Within r2SCAN, chromium gallium carbide MAX phase (no spin) is found to have a formation enthalpy of 0.0 eV per atom.
Within PBEsol, SmNiGa4 intermetallic in Cmcm is found to have a formation enthalpy of -0.6 eV per atom.